[GGA-PBE] rhombohedral ZnIn2HfO6 (space group R-3, no. 148): density ρ = 7.305 g/cm^3, mean nearest-neighbour distance = 2.111 Å, length of lattice vector a = 5.498 Å, c = 14.83 Å, average of the 6 shortest interatomic distances from the Hf site = 2.102 Å